Computed values

1. CaLa₄Ag₅ (P4/mmm), (110) face, 10.5 Å film: PBEsol surface energy 0.80 J m⁻²
2. SrRuNiO6 (P312), (11-20) surface, 7.5 Å film: r2SCAN (remark: doubtful) average nearest-neighbor distance 1.880 Å, slab thickness d between the centres of the outermost atoms 7.963 Å, shortest nearest-neighbor distance 1.668 Å
3. Ti₂Ta₂Ru₃Cu (R3m), Ag replacing Cu, 1 in 4: PBEsol electronic DOS in a window of about ±0.4 eV centered on the Fermi energy 0.777 states/eV per atom
4. ScAlGe (I4/mmm): PBEsol volume 17.6 Å^3/atom
5. MnFeIrAl (R3m), Zn replacing Fe, 1 in 8: PBEsol+DMFT long-time d-shell moment in the paramagnet (maximum over sites) 3.131 μ_B, largest instantaneous d-shell moment m_inst 3.380 μ_B
6. A15 Nb₃Sn (Pm3̄n), Au replacing Sn, 1 in 8: r2SCAN electronic DOS in a window of about ±0.4 eV centered on the Fermi energy 1.070 states/eV per atom
7. Yb₃Si₅ (P31m): r2SCAN (remark: doubtful) electronic DOS in a window of about ±0.4 eV centered on the Fermi energy 4.165 states/eV per atom
8. HfS₃ (P2₁/m), Pd replacing Hf, 1 in 8: HSE06+D3(BJ) theoretical gap between the highest occupied and lowest unoccupied levels 0.976 eV
9. La₃NOS₂ (C2/m), (110) face, 7.8 Å film: vdW-DF ionization potential 3.70 eV
10. Cs₂PtCl₂Br₂ (Pmm2), neutral Pt-on-Br antisite defect, 28-atom cell: HSE06 theoretical largest energy gap near the Fermi level 1.741 eV, theoretical gap between the highest occupied and lowest unoccupied levels 1.741 eV, net μ_spin per cell 1 μ_B, maximum spin magnetic moment on a single atom 0.701 μ_B
11. rhombohedral Ba₂BiTaO₆, Zr replacing Ta, 1 in 4: HSE06 (remark: doubtful: it includes the strain energy of another functional's geometry) substitution energy 0.89 eV
12. W2MoVS8 (Imm2), P substituting for S (site 3 of 4), 1 in 16: r2SCAN (remark: doubtful: it includes the strain energy of another functional's geometry) substitution energy 1.95 eV
13. SnGe4 (Cm), neutral Ge vacancy (site 8 of 8), 30-atom cell, Ge-rich: r2SCAN formation enthalpy 2.10 eV
14. SrCaMgP₂, thin (110)-oriented layer, about 8 Å thick (on the ordered crystal's own axes): r2SCAN theoretical direct band gap 1.170 eV
15. LiCuIn₄As₂S₄ (Pmn2₁): PBEsol volume 23.6 Å^3/atom
16. Ti₂Pt₂GaSb (I4̄2d), (110) face, 10.7 Å film: r2SCAN conduction band minimum below the vacuum level 4.20 eV
17. Y₃ScIr₄ (P4/mmm), (110) face, 4.6 Å film: r2SCAN (remark: doubtful) work function Φ 3.53 eV
18. CdHg₂STe₂ (Imm2), (100) face, 8.9 Å film: SCAN+rVV10 theoretical direct band gap 0.556 eV
19. NaSrTa₂O₆ (Cmmm), neutral interstitial H, 30-atom cell, from the pure elements: mBEEF (remark: doubtful: it includes the strain energy of another functional's geometry) formation enthalpy 2.55 eV
20. Y₂Pd₃ZnSi₄ (P4̄m2), Ni replacing Pd (5-fold site), 1 in 12: PET-OMat-S (machine-learned potential) substitution energy -0.13 eV
21. B2 MoW (Pm-3m): r2SCAN aggregate shear-wave velocity V_S 3.135 km s⁻¹, θ_D from the mean sound velocity 415.1 K
22. MgCdZn2O4 (P2/m), neutral O vacancy (next to 1 Cd, 2 Mg and 3 Zn), 32-atom cell, from the pure elements: HSE06 (remark: doubtful: it includes the strain energy of another functional's geometry) formation enthalpy 4.20 eV
23. ScVO3 (R-3), (11-20) surface, 5.1 Å film: HSE06 (remark: doubtful) theoretical electronic band gap 0.72 eV
24. Nb₈Mn (I4/mmm), neutral Nb vacancy defect (14-fold site), 27-atom cell: HSE06 (remark: doubtful) electronic DOS in a window of about ±0.4 eV centered on the Fermi energy 0.888 states/eV per atom
25. La₈Sb₂Te₄SeS (C2/m): SOGGA (remark: doubtful: it includes the strain energy of another functional's geometry) E_form -1.60 eV atom⁻¹
26. HfTi₂Al₂ (P4/mbm): r2SCAN E_form -0.35 eV atom⁻¹
27. Ba4Y4Sb3As (Amm2): vdW-DF-C09 (remark: doubtful: it includes the strain energy of another functional's geometry) E_form -0.95 eV atom⁻¹
28. Co2Ge, (100) film, about 7 Å thick, with Pt for the outermost Co: r2SCAN (remark: doubtful) work function Φ 4.73 eV
29. AlInGa₄Te₃S₃ (Cm): PET-OMat-S+D3(BJ) (machine-learned potential) volume 25.6 Å^3/atom
30. SnGe₂SiSe₈ (P2), Ga replacing Ge (site 2 of 2), 1 in 8: BEEF-vdW (remark: doubtful: the moment doesn't fit the electron count, so bands are partly filled on this k-mesh) net μ_spin per cell 0.758 μ_B, maximum spin magnetic moment on a single atom 0.083 μ_B
31. Zn₃SSeTe (C2), Ga replacing Zn (next to 2 S and 2 Se), 1 in 15: r2SCAN lattice constant a 5.780 Å, lattice constant b 17.03 Å, unit-cell parameter c 4.120 Å, average distance from the dopant site to its 4 nearest neighbors 2.552 Å, per-atom volume change ΔV/V_0 1.178 %
32. ZrTi₂In₅ (I4/mmm): PBEsol B_0 97 GPa